crystal; symmetry; method; remark; mixing energy relative to LiAuH₂ and LiAuF₂ in the R3̄m structure [meV atom⁻¹]
Li₃Au₃H₄F₂; Cm, #8; DFT-PBEsol; doubtful: the cell and its end members may not have kept one structure; -50.00